Computed values

At the r²SCAN with semicore states level, a Zn atom (bonded to 4 O at 1.94 to 2.01 Å) (the higher in coupling of 2 such) in amorphous gallium zinc oxide with an atomic Ga:Zn ratio of 1:1 (pristine, quenched model 8) (remark: such values missed their lab check; a learned potential made the glass) shows a quadrupole coupling C_Q of ⁶⁷Zn of -8.6 MHz.
According to DFT (r2SCAN), a Zn atom (bonded to 4 O; 3.54 Å from the defect) at an O vacancy (charge +2; the missing O was bonded to 1 Ga and 2 Zn; nearest metals Zn at 1.7 Å, Ga at 2.6 Å, Zn at 3.1 Å, Zn at 3.2 Å and Ga at 3.3 Å) in amorphous gallium zinc oxide with an atomic Ga:Zn ratio of 1:2 (remark: such values missed their lab check; a learned potential made the glass) has a quadrupole coupling C_Q of ⁶⁷Zn of 14.0 MHz and a field-gradient asymmetry η of 0.12.
According to HSE06 on r²SCAN geometries, a Zn atom (bonded to 4 O; to 5 O without the defect; 3.76 Å from the defect) at an O vacancy with one H 2.9 Å away (charge -1; as H on metal; the missing O was bonded to 4 Zn; the metals nearest to the vacant site are Zn at 1.5 Å, Zn at 1.6 Å, Zn at 1.8 Å, Zn at 2.3 Å and Zn at 3.2 Å) in amorphous indium zinc oxide with an atomic In:Zn ratio of 1:2 (remark: such values missed their lab check; a learned potential made the glass; it may ionize in a larger cell; metals trap two of the electrons, and in HSE06 such forms are almost never as stable as charge +1) has a quadrupole coupling C_Q of ⁶⁷Zn of -13.6 MHz.
According to HSE06 on r²SCAN geometries, a Zn atom (bonded to 5 O; 3.01 Å from the defect) at interstitial H (charge +1; as a hydroxyl; nearest metals Ga at 2.3 Å, In at 2.5 Å, Ga at 2.8 Å, In at 2.9 Å and Zn at 3.0 Å) in amorphous In-Ga-Zn-O (In:Ga:Zn = 5:1:3) (remark: such values missed their lab check; a learned potential made the glass; includes a lasting rearrangement of the glass) has a quadrupole coupling C_Q of ⁶⁷Zn of 12.6 MHz.
According to r²SCAN with semicore states, a Zn atom (bonded to 4 O at 1.92 to 2.09 Å) in amorphous indium zinc oxide with an atomic In:Zn ratio of 5:1 (pristine, quenched model 3) (remark: such values missed their lab check; a learned potential made the glass) has a quadrupole coupling C_Q of ⁶⁷Zn of 24.4 MHz.
At the LAK on r²SCAN geometries level, a Zn atom (bonded to 4 O; 3.93 Å from the defect) at an O vacancy holding two H (charge 0; as two H on metals; the missing O was bonded to 1 Ga and 3 Zn; nearest metals Zn at 1.9 Å, Zn at 2.0 Å, Zn at 2.5 Å, Ga at 3.2 Å and Zn at 3.3 Å) in amorphous In-Ga-Zn oxide (In:Ga:Zn = 2:1:3) (remark: such values missed their lab check; a learned potential made the glass) shows a quadrupole coupling C_Q of ⁶⁷Zn of 31.4 MHz.
At the DFT (r2SCAN) level, a Zn atom (bonded to 4 O; 3.00 Å from the defect) at an O vacancy with one H 3.1 Å away (charge -1; as H on metal; the missing O was bonded to 3 Ga; the metals nearest to the vacant site are Ga at 1.6 Å, Ga at 2.3 Å, Ga at 2.6 Å, Ga at 3.0 Å and Zn at 3.2 Å) in amorphous In-Ga-Zn-O (In:Ga:Zn = 1:4:1) (remark: such values missed their lab check; a learned potential made the glass; it may ionize in a larger cell; metals trap two of the electrons, and in HSE06 such forms are almost never as stable as charge +1; includes a lasting rearrangement of the glass; the sign means little, as η is near 1) shows a quadrupole coupling C_Q of ⁶⁷Zn of -10.1 MHz and a field-gradient asymmetry η of 0.92.
At the LAK on r²SCAN geometries level, a Zn atom (bonded to 5 O; to 4 O without the defect; 2.48 Å from the defect) at interstitial H (charge -1; as a hydroxyl; nearest metals Zn at 2.3 Å, Zn at 2.4 Å, Zn at 2.5 Å, Ga at 2.5 Å and Zn at 2.7 Å) in amorphous gallium zinc oxide with an atomic Ga:Zn ratio of 1:5 (remark: such values missed their lab check; a learned potential made the glass; metals trap two of the electrons, and in HSE06 such forms are almost never as stable as charge +1; includes a lasting rearrangement of the glass) shows a quadrupole coupling C_Q of ⁶⁷Zn of 15.0 MHz.
According to LAK on r²SCAN geometries, a Zn atom (bonded to 5 O at 1.86 to 2.22 Å) in amorphous In-Ga-Zn-O (In:Ga:Zn = 2:3:1) (pristine, quenched model 7) (remark: such values missed their lab check; a learned potential made the glass) has a quadrupole coupling C_Q of ⁶⁷Zn of -31.8 MHz.
According to LAK on r²SCAN geometries, a Zn atom (bonded to 4 O; 3.70 Å from the defect) at an O vacancy (charge +2; the missing O was bonded to 4 Zn; nearest metals Zn at 2.4 Å, Zn at 2.8 Å, Zn at 3.0 Å, Zn at 3.1 Å and Ga at 3.6 Å) in amorphous In-Ga-Zn-O (In:Ga:Zn = 1:3:6) (remark: such values missed their lab check; a learned potential made the glass; includes a lasting rearrangement of the glass) has a quadrupole coupling C_Q of ⁶⁷Zn of 24.8 MHz.
According to r²SCAN with semicore states, a Zn atom (bonded to 4 O at 1.91 to 2.01 Å) in amorphous In-Ga-Zn-O (In:Ga:Zn = 2:1:2) (pristine, quenched model 7) (remark: such values missed their lab check; a learned potential made the glass) has a quadrupole coupling C_Q of ⁶⁷Zn of -12.3 MHz.
At the LAK on r²SCAN geometries level, a Zn atom (bonded to 4 O at 1.86 to 2.48 Å) in amorphous indium zinc oxide with an atomic In:Zn ratio of 1:3 (pristine, quenched model 7) (remark: such values missed their lab check; a learned potential made the glass) shows a quadrupole coupling C_Q of ⁶⁷Zn of 39.9 MHz.
At the LAK on r²SCAN geometries level, a Zn atom (bonded to 4 O; 3.30 Å from the defect) at an O vacancy (charge 0; the missing O was bonded to 2 Ga and 2 Zn; nearest metals Ga at 1.5 Å, Ga at 1.6 Å, Zn at 2.5 Å, Zn at 2.8 Å and Zn at 3.3 Å) in amorphous In-Ga-Zn-O (In:Ga:Zn = 1:1:4) (remark: such values missed their lab check; a learned potential made the glass; includes a lasting rearrangement of the glass) shows a quadrupole coupling C_Q of ⁶⁷Zn of -19.3 MHz.
At the r²SCAN with semicore states level, a Zn atom (bonded to 4 O at 1.95 to 2.11 Å) in amorphous indium zinc oxide with an atomic In:Zn ratio of 1:5 (pristine, quenched model 4) (remark: such values missed their lab check; a learned potential made the glass) shows a quadrupole coupling C_Q of ⁶⁷Zn of 31.4 MHz.
According to r²SCAN with semicore states, a Zn atom (bonded to 4 O at 1.94 to 2.14 Å) in amorphous In-Ga-Zn-O (In:Ga:Zn = 1:3:2) (pristine, quenched model 8) (remark: such values missed their lab check; a learned potential made the glass) has a quadrupole coupling C_Q of ⁶⁷Zn of 25.8 MHz.
According to LAK on r²SCAN geometries, a Zn atom (bonded to 5 O at 1.99 to 2.20 Å) in amorphous Ga-Zn oxide (Ga:Zn = 2:1) (defect-free, quenched sample 5) (remark: such values missed their lab check; a learned potential made the glass) has a quadrupole coupling C_Q of ⁶⁷Zn of -11.6 MHz.
At the r²SCAN with semicore states level, a Zn atom (bonded to 4 O at 1.91 to 2.01 Å) (the higher in coupling of 2 such) in amorphous In-Ga-Zn oxide (In:Ga:Zn = 5:1:6) (defect-free, quenched sample 7) (remark: such values missed their lab check; a learned potential made the glass) shows a quadrupole coupling C_Q of ⁶⁷Zn of 22.3 MHz.
According to LAK on r²SCAN geometries, a Zn atom (bonded to 4 O at 1.93 to 2.01 Å) in amorphous phase of InGaZnO4 (3 K/ps quench) (pristine, quenched model 6) (remark: such values missed their lab check; a learned potential made the glass) has a quadrupole coupling C_Q of ⁶⁷Zn of 13.1 MHz.
At the HSE06 on r²SCAN geometries level, a Zn atom (bonded to 3 O; to 4 O without the defect; 2.50 Å from the defect) at an O vacancy holding two H (charge +2; as one H on metal and a hydroxyl; the missing O was bonded to 1 Ga and 2 Zn; nearest metals Ga at 1.9 Å, Zn at 2.0 Å, Zn at 2.5 Å, Ga at 3.3 Å and Zn at 3.4 Å) in amorphous In-Ga-Zn-O (In:Ga:Zn = 1:1:2) (remark: such values missed their lab check; a learned potential made the glass) shows a quadrupole coupling C_Q of ⁶⁷Zn of 52.3 MHz.
At the LAK on r²SCAN geometries level, a Zn atom (bonded to 4 O; 3.96 Å from the defect) at an O vacancy with one H 4.0 Å away (charge -1; as H on metal; the missing O was bonded to 2 In and 2 Zn; the metals nearest to the vacant site are In at 1.3 Å, In at 1.7 Å, In at 2.8 Å, Zn at 3.8 Å and Ga at 3.8 Å) in amorphous In-Ga-Zn oxide (In:Ga:Zn = 3:1:2) (remark: such values missed their lab check; a learned potential made the glass; metals trap two of the electrons, and in HSE06 such forms are almost never as stable as charge +1) shows a quadrupole coupling C_Q of ⁶⁷Zn of 31.0 MHz.
According to DFT (r2SCAN), a Zn atom (bonded to 4 O; 2.41 Å from the defect) at interstitial H (charge -1; as H on metal; nearest metals Zn at 1.7 Å, Ga at 1.9 Å, Zn at 2.4 Å, Ga at 2.5 Å and In at 3.4 Å) in amorphous In-Ga-Zn oxide (In:Ga:Zn = 1:2:1) (remark: such values missed their lab check; a learned potential made the glass; usually not the lowest form at this charge) has a quadrupole coupling C_Q of ⁶⁷Zn of -16.5 MHz and a field-gradient asymmetry η of 0.67.
At the LAK on r²SCAN geometries level, a Zn atom (bonded to 4 O; 2.93 Å from the defect) at interstitial H (charge -1; as H on metal; nearest metals Zn at 1.6 Å, Zn at 1.8 Å, Zn at 2.9 Å, In at 2.9 Å and In at 3.1 Å) in amorphous indium zinc oxide with an atomic In:Zn ratio of 2:1 (remark: such values missed their lab check; a learned potential made the glass; usually not the lowest form at this charge) shows a quadrupole coupling C_Q of ⁶⁷Zn of -10.4 MHz.
At the LAK on r²SCAN geometries level, a Zn atom (neighbours O at 2.01, 2.01 and 2.04 Å; H at 1.68 Å; nearest metal Zn at 2.79 Å; 1.68 Å from the defect) at an O vacancy holding one H (charge +1; as H on metal; the missing O was bonded to 2 In and 2 Zn; nearest metals Zn at 1.9 Å, In at 2.1 Å, Zn at 2.6 Å, In at 3.0 Å and In at 3.6 Å) in amorphous indium zinc oxide with an atomic In:Zn ratio of 1:1 (remark: such values missed their lab check; a learned potential made the glass) shows a quadrupole coupling C_Q of ⁶⁷Zn of -11.9 MHz and a field-gradient asymmetry η of 0.61.